First-principles data

SOGGA run on ordered Cd0.6Hg0.4Te (#8), neutral mercury monovacancy (site 1 of 2), 30-atom supercell, elemental reference states (remark: doubtful: it includes the strain energy of another functional's geometry) finished: E_f = 1.99 eV
r²SCAN+rVV10 run on (110) Ag2RhSr4 surface (#12), 8.8 Å slab finished: DOS near EF (about ±0.2 eV) = 0.649 states/eV per atom
r2SCAN meta-GGA run on SnZrS3Se (#156), lead replacing tin (site 1 of 2), substituted fraction x = 1/6 (remark: doubtful: it includes the strain energy of another functional's geometry) finished: energy of substitution = 1.26 eV
SG4 run on Ga3CuBa2Ge4 (#21), indium replacing gallium (4-fold site), substituted fraction x = 1/9 (remark: doubtful: it includes the strain energy of another functional's geometry) finished: energy of substitution = 0.38 eV